Simulation summary

## zinc oxide, Na(Zn)–Li(i), Cs-symmetric defect, net charge 0
RPBE at r2SCAN's lattice results
remark: the structure may be metastable in r2SCAN
mean distance from Li to 2 O neighbours (for the defect's Li): 1.877 Å